Calculated properties

beta-GaS [P63/mmc], sheet, 2 layers by DFT-LDA (remark: doubtful) => hole mass (harmonic mean over directions) 4.037 m_e
Be4 Mg2 N1 P3 [Cm, monoclinic] by GGA-PBEsol => lattice constant a 13.13 Å, lattice constant b 3.507 Å, lattice constant c 5.986 Å, density 2.528 g/cm³, mean distance to the nearest neighbour 2.055 Å, β of the conventional cell 114.0 °
C1 V2(010) slab [Pbcn, orthorhombic], 8.5 Å thick film by GGA-PBEsol => work function 3.65 eV
ZrSnSe4 [P2/m] by PBE+D3(BJ) => formation energy -0.79 eV per atom
cotunnite (PbCl2) [Pnma], neutral Cl vacancy (3-fold site), 24-atom cell by r2SCAN+rVV10 => net spin moment of the cell 1 μB, largest spin moment on one atom 0.182 μB
Ag3 I4 Li1 [P$\bar{4}$3m, cubic], palladium-on-lithium substitution, 1 in every 4 substituted by GGA-PBE (remark: doubtful) => net spin moment of the cell 1 μB
Fe6CoPt [P4/mmm], neutral Pt vacancy, 32-atom cell by GGA-PBEsol => density of states within about 0.4 eV of the Fermi level 0.773 states/eV per atom, spin polarisation near the Fermi level -29.41 %, net spin moment of the cell 71.42 μB, largest spin moment on one atom 2.742 μB
Ge1 Pd1 Pt1 [P1, triclinic], neutral vacant platinum site (site 2 of 3), 27-atom supercell, elemental reference states by r2SCAN meta-GGA => formation energy 0.87 eV
Ba4Cl5F3 [Pm] by GGA-PBEsol => shear modulus (Hill average) 11.59 GPa, Young's modulus (Hill average) 31.56 GPa, highest zone-centre vibration of the computed cell 271.1 cm⁻¹, Poisson's ratio (Hill average) 0.361, longitudinal speed of sound in a polycrystal 3.489 km/s, transverse speed of sound in a polycrystal 1.625 km/s
B2 YRh [Pm-3m], (110) surface, 4.8 Å film by rev-vdW-DF2 (remark: doubtful: it includes the strain energy of another functional's geometry) => surface energy 1.37 J/m²
O8 Ti3 Zr1 [Pm, monoclinic] by LAK => calculated widest gap near the Fermi level 3.545 eV, calculated gap between filled and empty levels 3.545 eV
O4 Si1 Zr1 [Imm2, orthorhombic], -1.5% biaxial strain in the (110) plane, indexed on the ordered cell by GGA-PBE => calculated widest gap near the Fermi level 4.890 eV, calculated gap between filled and empty levels 4.890 eV [expt.: unstrained O4 Si1 Zr1 (body-centred tetragonal, I41/amd): band gap = 6.5 eV (approximate experimental value)]
Pd2 Se1 Te1 [P$\bar{6}$m2, hexagonal] by AM05 => calculated band gap 0.00 eV
3R-ZrCl$_2$, 2D sheet, 1 monolayer by HSE06@PBE => ionization potential 4.11 eV
SiC [Cm], (010) surface, 4.3 Å film by GGA-PBEsol => electron affinity 4.76 eV [expt.: SiC (phase not stated): electron affinity = 4 eV]
HfPtS2Te2 [Pm], sheet, 1 layer by PBE+D3(BJ) => cleavage energy 0.53 J/m²
CuPt-ordered GaAlAs2 [R3m], (11-20) surface, 8.0 Å film by revPBE => ionization potential 5.10 eV
emplectite (CuBiS$_2$), (100)-oriented surface, 12.3 Å thick film by GGA-PBEsol => mean distance to the nearest neighbour 2.360 Å, distance between the film's outermost nuclei 10.98 Å, shortest distance between two atoms 2.218 Å
As1 In1 [R$\bar{3}$m, rhombohedral], +0.8% biaxial strain in the (111) plane by GGA-PBEsol => density of states within about 0.4 eV of the Fermi level 0.523 states/eV per atom
Cd3 Mg1 S4 Se2 Zn2 [P3m1, trigonal], neutral vacant zinc site (next to 4 S), cell size N$_{atoms}$ = 36 by GGA-PBE (remark: doubtful: the moment doesn't fit the electron count, so bands are partly filled on this k-mesh) => net spin moment of the cell 1.542 μB, largest spin moment on one atom 0.230 μB
In1 Ir3 [Pm$\bar{3}$m, cubic], cadmium-on-indium substitution, 1 in every 8 substituted by r2SCAN meta-GGA => lattice constant a 3.959 Å, mean distance from the doped site to its 12 nearest neighbours 2.802 Å, change in volume per atom -0.102 %
Mo1 S2 Se2 W1 [Cm, monoclinic], 2D sheet, 1 monolayer by HSE06@PBE => ionization potential 5.63 eV
Au3 Nb1 Se4 [P$\bar{4}$3m, cubic] by r2SCAN meta-GGA => shear modulus (Hill average) 17.28 GPa, Young's modulus (Hill average) 44.28 GPa, elastic constant C11 66.92 GPa, elastic constant C12 17.19 GPa, elastic constant C44 13.49 GPa
1T-PtSe$_2$, neutral vacant platinum site, Pt-rich case, periodic cell with 27 atoms by rev-vdW-DF2 (remark: doubtful: it includes the strain energy of another functional's geometry) => formation energy 1.95 eV
cerussite (PbCO$_3$) [Pnma, orthorhombic], (001)-oriented surface, 17.1 Å thick film by HSE06@PBE => calculated band gap 4.96 eV [expt.: bulk PbCO3 (Pnma): band gap = 4.4 eV]
MnTiSe3 [P1], neutral Ti vacancy, 30-atom cell by HSEsol => net spin moment of the cell 0.990 μB, largest spin moment on one atom 4.150 μB
K, (001) thin film, roughly 8 Å in thickness, outermost K sites occupied by Li by PW91 (remark: doubtful) => density of states within about 0.2 eV of the Fermi level 0.887 states/eV per atom
Ba2 La1 Nb1 O6(010) slab [C2/m, monoclinic], 6.1 Å thick film by GGA-PBEsol => surface energy 0.91 J/m²
Zr3Si5C8 [P-4], Sb substituting for Si (site 4 of 4), 1 in 10 by PET-OMat-S+D3(BJ) (machine-learned potential) => substitution energy 1.87 eV
F4 Fe1 Mg1(010) slab [Cmmm, orthorhombic], 10.2 Å thick film by WC => largest spin moment on one atom 3.583 μB
Ta2NbAl9 [C2/m], (100) surface, 13.6 Å film by GGA-PBE => work function 4.10 eV
Bi2 Sb2 Se1 Te5 [P1, triclinic], neutral vacant bismuth site (next to 2 Se and 4 Te), 30-atom supercell, elemental reference states by GGA-PBE => formation energy 1.93 eV